First-principles data

Within r2SCAN+D3(BJ), RbMgTlF4 [I4mm] (remark: without LO-TO splitting) is found to have a top optical phonon of 451 cm⁻¹.